Ni substituting for Si at the Σ5 (210)[001] symmetric tilt grain boundary in fluorite NiSi2, one antisite atom per 1.30 nm²; RPBE (remark: not checked against measurements); lowest segregation energy, referenced to a substitutional site in bulk NiSi2 (negative values favour segregation): -0.35 eV